Computed values

When TiNiCuAl [F4̄3m] (-0.5% isotropic strain within the (001) plane) is calculated with PBEsol, the electronic DOS in a window of about ±0.2 eV centered on the Fermi energy is 0.510 states/eV per atom, the mean magnitude of the group velocity on the Fermi surface is 3.140 10⁵ m/s, the energy difference ΔE with respect to the unstrained lattice is 0.321 meV atom⁻¹ and the mean in-plane stress σ∥ (positive = tensile) is -0.789 GPa.
We ran LDA on Hf3VN4 [P-6m2] and found that its electronic DOS in a window of about ±0.2 eV centered on the Fermi energy is 0.496 states/eV per atom.